a 5-atom Pt cluster on Si(111), with one CH3 on each top Si atom, lowest form found, unreacted with the surface by rev-vdW-DF2 (remark: the same calculation in r2SCAN+rVV10 missed its lab check; a larger cell may hold a lower, longer shape; rests on an intact structure that is metastable against reacting with the surface) → formation energy per atom relative to the bulk metal 2.53 eV, energy cost of dividing into two surface-bound clusters with 3 and 2 atoms 2.37 eV
6-atom nickel cluster on an unsupported MoS2 monolayer with one out of 16 upper-layer S atoms missing, lowest-energy isomer identified, without surface reaction by rev-vdW-DF2 (remark: the same calculation in r2SCAN+rVV10 missed its lab check) → formation energy per atom relative to the bulk metal 1.06 eV
a 6-atom W cluster on bare monoclinic HfO2(-111), lowest form found, unreacted with the surface by PBEsol (remark: the same calculation in r2SCAN+rVV10 missed its lab check) → formation energy per atom relative to the bulk metal 2.81 eV, Eb/n relative to isolated gas-phase atoms (positive = bound) 6.33 eV
Ir_6 on β-Si3N4(10-10) (4.5 NH2 nm⁻² and 4.5 NH nm⁻²), lowest-energy isomer identified, without surface reaction by PBEsol (remark: the same calculation in r2SCAN+rVV10 missed its lab check; may include a change of the surface itself; an atom lies within the surface) → formation energy per atom relative to the bulk metal 2.77 eV, Eb/n relative to isolated gas-phase atoms (positive = bound) 5.60 eV